Relaxed structures from a DFT study of these cases:
- interstitial O in Cu3Al (Pmmn)
- interstitial O next to a vacancy of Al in Cu3Al (Pmmn)
- interstitial O next to a vacancy of Cu in Cu3Al (Pmmn)
- O at a vacancy of Cu near Cu on Al's site in Cu3Al (Pmmn)

They can include metastable forms and reference structures, such as a clean host or a free molecule. Learned potentials proposed many of the starting structures, and made any amorphous part.

A periodic cell (Al48Cu143O), relaxed in r2SCAN:
192
Lattice="0 -10.2791 -8.9549 0 -10.2791 8.9549 -12.5612 0 8.9549" pbc="T T T"
Cu -0.007 -12.853 -5.952
Al -0.003 -10.284 -5.973
Cu -0.001 -7.726 -5.984
Cu -2.097 -11.558 -5.211
Cu -2.095 -8.995 -5.216
Cu -0.005 -9.037 -3.754
Cu -0.008 -6.508 -3.774
Cu -0.002 -14.13 -3.73
Cu -4.193 -11.572 -3.741
Cu -0.003 -11.587 -3.732
Cu -4.192 -8.996 -3.744
Cu -2.094 -15.413 -2.982
Al -2.095 -12.849 -2.973
Cu -6.279 -10.283 -2.985
Cu -2.101 -10.286 -2.99
Al -2.099 -7.72 -2.989
Al -0.056 -5.114 -1.58
Cu -0.002 -17.965 -1.485
Al -4.182 -15.415 -1.495
Al -0.002 -15.411 -1.485
Cu -4.182 -12.845 -1.486
Cu -0.002 -12.846 -1.473
Al -8.374 -10.28 -1.499
Al -4.186 -10.277 -1.497
Al 0 -10.269 -1.503
Cu -4.188 -7.705 -1.499
Cu -0.103 -2.401 -1.41
Cu -2.095 -3.858 -0.767
Cu -2.094 -16.691 -0.728
Cu -6.265 -14.134 -0.733
Cu -2.092 -14.131 -0.723
Cu -6.286 -11.564 -0.74
Cu -2.09 -11.549 -0.731
Cu -6.278 -9 -0.737
Cu -2.087 -8.983 -0.744
Cu -6.28 -6.422 -0.739
Cu -2.106 -6.416 -0.744
Cu -0.004 -19.263 0.731
Cu -4.186 -16.703 0.739
Cu -0.001 -16.702 0.748
Cu -8.35 -14.128 0.744
Cu -4.177 -14.126 0.748
Cu -8.371 -11.572 0.732
Cu -4.183 -11.57 0.734
Cu -0.001 -11.553 0.738
Cu -8.369 -8.997 0.732
Cu -4.179 -8.986 0.73
Cu -8.37 -6.434 0.73
Cu -4.187 -6.428 0.733
Cu -4.181 -3.845 0.721
Cu -0.01 -3.843 0.742
Cu -0.002 -1.265 0.772
Cu -2.099 -20.552 1.493
Al -2.098 -17.979 1.506
Cu -6.279 -15.42 1.487
Cu -2.086 -15.409 1.5
Al -10.471 -12.832 1.525
Al -6.275 -12.846 1.5
Al -2.083 -12.838 1.517
Cu -10.465 -10.271 1.494
Cu -6.271 -10.279 1.486
Cu -2.09 -10.268 1.486
Al -10.464 -7.714 1.484
Al -6.278 -7.711 1.497
Al -2.084 -7.695 1.494
Cu -6.271 -5.139 1.478
Cu -2.095 -5.132 1.481
Al -2.101 -2.567 1.493
Cu -4.191 -17.987 2.992
Al -8.375 -15.425 2.979
Al -4.186 -15.419 2.982
Cu -8.374 -12.856 2.988
Cu -4.186 -12.847 2.994
Al -8.371 -10.288 2.972
Al -4.179 -10.283 2.977
Al -0.002 -10.265 2.961
Cu -8.37 -7.721 2.979
Cu -4.178 -7.713 2.984
Cu 0 -7.694 2.971
Al -8.352 -5.155 2.968
Al -4.182 -5.137 2.972
Al -0.005 -5.141 2.98
Cu -4.187 -2.57 2.988
Cu -6.287 -19.282 3.745
Cu -6.287 -16.699 3.741
Cu -2.089 -16.69 3.743
Cu -10.472 -14.143 3.743
Cu -6.282 -14.14 3.739
Cu -10.47 -11.559 3.747
Cu -6.282 -11.561 3.74
Cu -10.466 -9.006 3.737
Cu -6.275 -9.004 3.739
Cu -2.089 -8.999 3.741
Cu -10.472 -6.443 3.689
Cu -6.264 -6.424 3.734
Cu -2.091 -6.419 3.743
Cu -6.276 -3.863 3.741
Cu -2.092 -3.859 3.741
Cu -6.278 -1.282 3.739
Cu -2.075 -14.138 3.759
Cu -2.083 -11.567 3.75
Cu -8.385 -19.281 5.218
Cu -8.381 -16.716 5.214
Cu -4.203 -16.716 5.209
Cu -8.374 -14.133 5.213
Cu -4.197 -14.131 5.208
Cu -8.373 -11.574 5.21
Cu -4.199 -11.562 5.215
Cu -0.028 -11.49 5.206
Cu -8.369 -9.003 5.207
Cu -4.185 -8.985 5.209
Cu -0.006 -8.941 5.202
Cu -8.333 -6.459 5.193
Cu -4.179 -6.428 5.21
Cu 0 -6.41 5.216
Cu -8.374 -3.853 5.199
Cu -4.183 -3.849 5.212
Cu -8.365 -1.288 5.207
Cu -2.118 -15.435 5.941
Cu -10.363 -5.304 5.852
Al -10.477 -2.579 5.911
Al -10.47 -17.996 5.978
Al -6.29 -17.995 5.975
Cu -10.467 -15.42 5.963
Cu -6.287 -15.422 5.966
Al -10.467 -12.854 5.977
Al -2.114 -12.863 5.959
Al -6.285 -12.85 5.975
Cu -10.466 -10.297 5.967
Cu -6.286 -10.277 5.966
Cu -2.103 -10.27 5.971
Al -10.464 -7.761 5.96
Al -6.271 -7.713 5.979
Al -2.095 -7.701 5.98
Cu -6.262 -5.142 5.962
Al -6.282 -2.577 5.978
O -11.616 -3.845 6.533
Cu -12.55 -7.683 7.438
Al -8.337 -5.135 7.449
Cu -8.396 -2.574 7.449
Cu -8.374 -17.989 7.467
Al -8.376 -15.42 7.458
Al -4.202 -15.412 7.454
Cu -8.378 -12.851 7.468
Cu -4.21 -12.842 7.465
Al -8.377 -10.28 7.454
Al -4.198 -10.272 7.452
Al -0.004 -10.221 7.462
Cu -8.373 -7.711 7.461
Cu -4.186 -7.705 7.468
Cu -10.463 -19.266 8.224
Cu -10.469 -16.694 8.209
Cu -10.47 -14.135 8.216
Cu -6.293 -14.138 8.22
Cu -10.471 -11.559 8.217
Cu -6.289 -11.555 8.22
Cu -2.133 -11.534 8.226
Cu -10.466 -9.007 8.223
Cu -6.284 -8.998 8.223
Cu -2.101 -8.985 8.226
Cu -10.463 -6.429 8.206
Cu -6.275 -6.42 8.22
Cu -10.469 -1.267 8.225
Cu -10.408 -3.854 8.344
Cu -12.551 -6.395 9.649
Cu -12.56 -14.121 9.715
Cu -8.383 -14.129 9.699
Cu -8.375 -11.566 9.686
Cu -4.198 -11.563 9.694
Cu -12.559 -8.964 9.669
Cu -8.378 -8.989 9.69
Cu -4.192 -8.983 9.693
Cu -8.375 -6.433 9.689
Cu -10.468 -15.423 10.418
Al -6.277 -12.851 10.449
Al -10.474 -12.835 10.444
Cu -10.472 -10.282 10.45
Cu -6.289 -10.277 10.448
Al -10.469 -7.717 10.458
Al -6.282 -7.708 10.458
Cu -10.471 -5.151 10.456
Cu -8.358 -12.844 11.934
Al -8.388 -10.286 11.934
Al -4.188 -10.277 11.933
Cu -8.377 -7.718 11.947
Al -12.555 -15.409 11.98
Cu -12.552 -12.863 12.001
Cu -10.428 -14.153 12.621
Cu -10.494 -11.584 12.707
Cu -10.475 -9.014 12.705
Cu -10.471 -6.429 12.696
Cu -10.483 -10.3 14.933

A periodic cell (Al47Cu144O), relaxed in r2SCAN:
192
Lattice="0 -10.2791 -8.9549 0 -10.2791 8.9549 -12.5612 0 8.9549" pbc="T T T"
Cu -2.087 -10.256 -7.418
Al -4.189 -10.275 -5.955
Cu -2.089 -11.558 -5.2
Cu -2.09 -8.98 -5.199
Cu 0 -14.136 -3.731
Cu -4.184 -11.567 -3.728
Cu -4.184 -8.985 -3.734
Cu -0.001 -8.977 -3.725
Cu -0.005 -6.407 -3.724
Al -2.091 -12.858 -2.979
Cu -6.28 -10.278 -2.992
Cu -2.089 -10.274 -2.992
Al -2.093 -7.684 -2.972
Cu -0.007 -18.024 -1.494
Al 0.001 -15.435 -1.496
Cu -4.186 -12.857 -1.483
Cu 0.001 -12.852 -1.48
Al -8.369 -10.277 -1.5
Al -4.188 -10.279 -1.499
Cu -4.186 -7.708 -1.492
Al -4.183 -5.158 -1.494
Cu -2.09 -11.559 -0.755
Cu -2.09 -8.993 -0.752
Cu -2.084 -16.697 -0.731
Cu -6.275 -14.151 -0.74
Cu -2.091 -14.142 -0.743
Cu -6.282 -11.562 -0.744
Cu -6.282 -8.994 -0.742
Cu -6.281 -6.415 -0.736
Cu -2.085 -6.416 -0.728
Cu -2.084 -3.85 -0.723
Cu -4.179 -16.729 0.723
Cu -0.001 -16.719 0.737
Cu -8.372 -14.131 0.734
Cu -4.185 -14.143 0.73
Cu -8.372 -11.57 0.735
Cu -4.184 -11.571 0.723
Cu -8.372 -8.988 0.735
Cu -4.185 -8.978 0.718
Cu -8.379 -6.43 0.733
Cu -4.184 -6.421 0.73
Cu -4.178 -3.855 0.77
Al -2.088 -17.962 1.537
Cu -6.279 -15.427 1.484
Cu -2.091 -15.408 1.496
Al -10.462 -12.851 1.502
Al -6.281 -12.855 1.484
Al -2.088 -12.856 1.467
Cu -10.462 -10.275 1.485
Cu -6.283 -10.28 1.472
Cu -2.085 -10.274 1.454
Al -10.472 -7.711 1.502
Al -6.283 -7.708 1.496
Al -2.089 -7.712 1.494
Cu -6.278 -5.139 1.493
Cu -2.087 -5.149 1.504
Al -2.086 -2.583 1.548
Al -4.184 -10.253 2.922
Cu -4.184 -17.991 2.991
Al -8.374 -15.422 2.977
Al -4.185 -15.428 2.968
Al -0.006 -15.409 2.979
Cu -8.378 -12.854 2.987
Cu -4.183 -12.863 2.951
Cu -12.557 -12.848 3.006
Al -12.555 -10.273 3.005
Al -8.385 -10.276 2.973
Cu -12.558 -7.7 3.007
Cu -8.386 -7.702 2.987
Cu -4.184 -7.695 2.964
Cu -0.002 -7.718 3.004
Al -8.372 -5.138 2.977
Al -4.184 -5.14 2.988
Cu -4.187 -2.57 3.016
Cu -6.28 -19.275 3.747
Cu -6.278 -16.695 3.743
Cu -10.469 -14.143 3.745
Cu -6.278 -14.139 3.738
Cu -10.471 -11.561 3.742
Cu -6.318 -11.556 3.708
Cu -2.076 -11.55 3.678
Cu -10.47 -8.994 3.747
Cu -6.3 -8.998 3.722
Cu -10.473 -6.409 3.749
Cu -6.277 -6.425 3.743
Cu -6.278 -3.864 3.746
Cu -6.278 -1.281 3.744
Cu -2.093 -16.661 3.768
Cu -2.103 -14.095 3.761
Cu -2.096 -9.021 3.753
Cu -2.091 -6.449 3.757
Cu -2.091 -3.881 3.76
Cu -4.275 -11.548 5.025
Cu -8.376 -19.268 5.214
Cu -8.374 -16.711 5.213
Cu -4.188 -16.706 5.212
Cu -8.379 -14.132 5.211
Cu -4.186 -14.126 5.216
Cu -12.558 -11.569 5.23
Cu -8.39 -11.568 5.21
Cu -8.379 -8.988 5.213
Cu -0.02 -9.021 5.235
Cu -4.222 -8.944 5.152
Cu -8.377 -6.425 5.212
Cu -4.182 -6.42 5.208
Cu -0.009 -6.444 5.216
Cu -8.372 -3.849 5.214
Cu -4.184 -3.85 5.228
Cu -8.372 -1.287 5.216
Al -10.474 -18.001 5.982
Al -6.281 -17.985 5.976
Cu -10.473 -15.43 5.968
Cu -6.282 -15.414 5.967
Cu -2.098 -15.362 5.989
Al -10.47 -12.856 5.978
Al -6.311 -12.839 5.974
Al -2.034 -12.747 5.973
Cu -10.471 -10.276 5.968
Cu -6.282 -10.272 5.957
Al -2.095 -7.795 5.988
Al -10.47 -7.7 5.979
Al -6.29 -7.705 5.975
Cu -2.09 -5.167 5.976
Cu -10.466 -5.13 5.977
Cu -6.279 -5.141 5.966
Al -10.457 -2.562 5.982
Al -6.279 -2.571 5.975
O -3.019 -11.37 6.643
Al -4.188 -10.229 7.423
Cu -4.157 -7.741 7.438
Cu -8.374 -17.985 7.465
Al -8.38 -15.42 7.453
Cu -4.248 -12.952 7.529
Cu -8.383 -12.849 7.47
Al -12.558 -10.276 7.467
Al -8.372 -10.283 7.454
Cu -12.557 -7.703 7.477
Cu -8.379 -7.709 7.463
Al -4.182 -5.157 7.456
Al -12.556 -5.124 7.468
Al -8.369 -5.143 7.458
Cu -8.368 -2.573 7.466
Cu -12.547 -2.539 7.464
Cu -10.467 -19.281 8.221
Cu -10.477 -16.708 8.22
Cu -10.469 -14.146 8.221
Cu -6.299 -14.144 8.229
Cu -10.469 -11.561 8.219
Cu -6.258 -11.547 8.213
Cu -10.463 -8.998 8.22
Cu -6.291 -8.995 8.227
Cu -10.468 -6.417 8.226
Cu -6.265 -6.438 8.213
Cu -10.464 -3.855 8.225
Cu -10.461 -1.276 8.217
Cu -2.059 -8.963 8.285
Cu -1.989 -11.548 8.409
Cu -12.555 -19.283 9.696
Cu -12.557 -14.138 9.687
Cu -8.376 -14.13 9.693
Cu -12.559 -11.57 9.698
Cu -8.365 -11.568 9.685
Cu -4.187 -11.566 9.716
Cu -12.557 -8.983 9.697
Cu -8.374 -8.99 9.694
Cu -4.169 -9.009 9.681
Cu -12.558 -6.421 9.699
Cu -8.367 -6.435 9.687
Cu -12.555 -3.841 9.697
Cu -12.519 -1.273 9.716
Cu -10.471 -15.422 10.448
Cu -10.464 -10.28 10.44
Cu -10.462 -5.143 10.449
Al -10.461 -12.85 10.45
Al -6.28 -12.847 10.458
Cu -6.279 -10.278 10.45
Al -10.467 -7.709 10.46
Al -6.27 -7.716 10.458
Cu -12.552 -12.846 11.939
Cu -8.367 -12.849 11.945
Al -12.559 -10.274 11.941
Al -8.368 -10.279 11.933
Cu -8.37 -7.709 11.944
Al -12.559 -5.142 11.94
Cu -10.466 -14.129 12.7
Cu -10.452 -11.558 12.689
Cu -10.467 -9.004 12.7
Cu -10.471 -6.428 12.705
Cu -12.553 -14.118 14.164
Cu -12.532 -11.557 14.159
Cu -10.473 -10.279 14.927
Cu -12.551 -10.273 16.411

A periodic cell (Al47Cu144O), relaxed in r2SCAN:
192
Lattice="0 -10.2791 -8.9549 0 -10.2791 8.9549 -12.5612 0 8.9549" pbc="T T T"
Cu -0.004 -12.829 -5.984
Al -0.004 -10.271 -5.971
Cu -0.007 -7.714 -5.932
Cu -2.093 -11.562 -5.222
Cu -2.095 -9.001 -5.217
Cu -0.004 -14.122 -3.756
Cu -4.184 -11.572 -3.746
Cu -0.007 -11.565 -3.745
Cu -4.19 -8.988 -3.744
Cu -0.003 -8.993 -3.723
Cu -0.003 -6.43 -3.72
Al -2.096 -12.859 -2.986
Cu -6.273 -10.276 -2.985
Cu -2.097 -10.283 -2.996
Al -2.096 -7.71 -2.984
Al -0.057 -15.508 -1.483
Cu -4.19 -12.853 -1.494
Al -8.363 -10.28 -1.497
Al -4.185 -10.283 -1.5
Al 0 -10.3 -1.5
Cu -4.183 -7.709 -1.49
Cu -0.004 -7.713 -1.482
Al -0.002 -5.127 -1.496
Cu -0.002 -2.54 -1.497
Cu -2.115 -16.707 -0.708
Cu -6.282 -14.135 -0.733
Cu -2.105 -14.149 -0.728
Cu -6.278 -11.559 -0.731
Cu -2.088 -11.58 -0.749
Cu -6.276 -8.996 -0.733
Cu -2.092 -9.009 -0.746
Cu -6.263 -6.419 -0.73
Cu -2.095 -6.416 -0.746
Cu -2.092 -3.845 -0.742
Cu -4.201 -16.707 0.744
Cu -8.376 -14.121 0.734
Cu -4.19 -14.134 0.738
Cu -8.377 -11.561 0.736
Cu -4.182 -11.576 0.732
Cu 0.001 -11.601 0.72
Cu -4.184 -8.991 0.732
Cu -0.001 -9.003 0.728
Cu -4.184 -6.426 0.735
Cu -0.001 -6.424 0.723
Cu -4.185 -3.844 0.735
Cu -0.001 -3.822 0.718
Cu -0.002 -1.248 0.711
Cu -0.014 -16.719 0.803
Cu -8.359 -8.988 0.753
Cu -8.336 -6.43 0.771
Al -2.092 -17.995 1.496
Cu -6.287 -15.416 1.492
Cu -2.101 -15.419 1.504
Al -2.087 -12.858 1.501
Al -10.471 -12.843 1.485
Al -6.282 -12.847 1.502
Cu -10.474 -10.29 1.504
Cu -6.272 -10.283 1.491
Cu -2.095 -10.288 1.475
Al -6.27 -7.711 1.506
Al -2.097 -7.711 1.481
Cu -6.278 -5.132 1.493
Cu -2.096 -5.135 1.476
Al -2.094 -2.56 1.488
Al -10.472 -7.736 1.553
Cu -0.002 -7.731 2.947
Al -0.004 -5.117 2.924
Cu -4.189 -17.985 2.992
Al -8.374 -15.419 2.978
Al -4.192 -15.417 2.985
Al -0.005 -15.411 3.012
Cu -0.001 -12.855 2.994
Cu -8.377 -12.848 2.986
Cu -4.183 -12.843 2.988
Al -8.373 -10.277 2.981
Al -4.185 -10.276 2.976
Al -0.004 -10.302 2.953
Cu -8.374 -7.706 3.006
Cu -4.192 -7.712 2.988
Al -8.374 -5.131 2.997
Al -4.194 -5.135 2.975
Cu -4.19 -2.566 2.987
Cu -6.279 -19.275 3.739
Cu -2.092 -16.698 3.741
Cu -10.475 -14.128 3.708
Cu -6.278 -14.135 3.742
Cu -10.472 -11.563 3.744
Cu -6.277 -11.557 3.745
Cu -2.09 -11.55 3.745
Cu -6.285 -8.998 3.743
Cu -2.097 -8.995 3.736
Cu -6.285 -6.417 3.744
Cu -2.132 -6.423 3.718
Cu -6.281 -3.855 3.748
Cu -2.097 -3.861 3.737
Cu -6.286 -1.272 3.748
Cu -6.29 -16.697 3.752
Cu -2.097 -14.129 3.75
Cu -10.472 -9.008 3.758
Cu -10.471 -6.416 3.756
Cu -0.089 -6.424 5.023
Cu -8.363 -19.271 5.21
Cu -8.398 -16.721 5.224
Cu -4.184 -16.704 5.214
Cu -8.354 -14.121 5.206
Cu -4.185 -14.119 5.215
Cu -0.001 -14.128 5.221
Cu -8.374 -11.57 5.212
Cu -4.18 -11.557 5.215
Cu -0.005 -11.566 5.23
Cu -8.375 -8.991 5.22
Cu -4.195 -8.986 5.21
Cu -0.027 -9.034 5.181
Cu -8.374 -6.424 5.225
Cu -4.206 -6.431 5.212
Cu -4.186 -3.858 5.213
Cu -8.378 -3.835 5.22
Cu -8.387 -1.269 5.223
Cu -10.403 -15.306 5.905
Al -10.475 -18.045 6.021
Al -6.282 -17.983 5.981
Cu -6.27 -15.417 5.966
Cu -2.093 -15.413 5.964
Al -10.47 -12.824 5.973
Al -6.275 -12.845 5.983
Al -2.093 -12.832 5.98
Cu -10.469 -10.276 5.97
Cu -6.284 -10.281 5.969
Cu -2.078 -10.257 5.983
Al -10.468 -7.706 5.978
Al -6.283 -7.71 5.98
Al -2.104 -7.713 6.006
Cu -2.096 -5.161 5.976
Cu -10.469 -5.13 5.963
Cu -6.289 -5.133 5.97
Al -10.471 -2.55 5.98
Al -6.285 -2.562 5.978
O -11.616 -16.868 6.79
Cu -8.374 -17.993 7.478
Al -8.34 -15.426 7.461
Al -4.182 -15.41 7.456
Cu -12.554 -12.9 7.452
Cu -8.373 -12.85 7.469
Cu -4.183 -12.837 7.469
Al -8.373 -10.28 7.459
Al -4.184 -10.269 7.455
Cu -8.374 -7.708 7.471
Cu -4.197 -7.71 7.474
Al -8.378 -5.133 7.461
Al -4.199 -5.144 7.455
Cu -8.375 -2.563 7.471
Cu -10.466 -14.135 8.223
Cu -6.274 -14.134 8.225
Cu -10.466 -11.555 8.224
Cu -6.281 -11.556 8.224
Cu -2.075 -11.531 8.209
Cu -10.469 -8.999 8.213
Cu -6.283 -9 8.224
Cu -2.059 -8.98 8.211
Cu -10.469 -6.419 8.207
Cu -6.287 -6.417 8.222
Cu -10.472 -3.854 8.206
Cu -10.482 -1.278 8.219
Cu -10.446 -19.328 8.269
Cu -10.377 -16.717 8.414
Cu -12.555 -19.26 9.668
Cu -12.55 -14.168 9.679
Cu -8.376 -14.126 9.698
Cu -8.377 -11.569 9.694
Cu -4.183 -11.561 9.686
Cu -8.375 -8.99 9.69
Cu -4.189 -8.985 9.692
Cu -8.377 -6.426 9.692
Cu -10.47 -10.271 10.446
Cu -6.285 -10.279 10.448
Cu -2.086 -10.27 10.428
Al -10.466 -7.709 10.437
Cu -10.465 -5.135 10.417
Cu -10.47 -15.403 10.485
Al -10.469 -12.836 10.468
Al -6.28 -12.844 10.459
Al -6.285 -7.707 10.457
Al -8.385 -10.269 11.936
Al -4.185 -10.277 11.928
Cu -8.376 -7.708 11.942
Cu -8.375 -12.838 11.951
Cu -10.468 -14.122 12.706
Cu -10.475 -11.537 12.713
Cu -10.488 -8.978 12.716
Cu -10.466 -6.42 12.675
Cu -10.498 -10.255 14.955
Cu -12.554 -10.22 16.402
